DFT results

## cyclo-C(CH2CH3)CH2CH2CHCH_ads at the Ir(111) surface
rev-vdW-DF2 results
nearest surface Ir distance from adsorbate C: 2.13 Å
longest intra-adsorbate C-C bond length: 1.54 Å